Computed values

We ran r²SCAN+rVV10 on CaMnO3 (010) covered by Nb3Au (100) and found that its minimum atom–atom distance between film and substrate is 2.06 Å and its interface dipole (ID) is -2.17 eV.
When trigonal SiO2 (10-10) covered by hexagonal CuAlO2 (11-20) is calculated with r²SCAN+rVV10, the minimum atom–atom distance between film and substrate is 1.69 Å.